{"formula": "SrAgAl5Ga", "sg": "P4mm, No. 99", "xc": "HSE06", "density of states within about 0.4 eV of the Fermi energy [states/eV per atom]": 0.234, "mixing enthalpy with respect to P4/mmm SrAgAl6 and P4/mmm SrAgGa6 [meV atom⁻¹]": -36.99}
{"formula": "Zr2AgS4", "sg": "Fd-3m", "case": "Se substituting for S, 1 in 32", "xc": "r2SCAN", "density of states within about 0.4 eV of the Fermi energy [states/eV per atom]": 0.401}
{"formula": "CaNi2", "sg": "P63/mmc", "xc": "LDA", "remark": "doubtful: the average over energy may be far from the value at the Fermi level itself, and can even change the other way", "density of states within about 0.4 eV of the Fermi energy [states/eV per atom]": 0.917}
{"formula": "ScZrTiAl", "sg": "P4/nmm, No. 129", "case": "Zr_Ti⁰ center, 32-atom cell", "xc": "OFR2", "density of states within about 0.4 eV of the Fermi energy [states/eV per atom]": 1.018}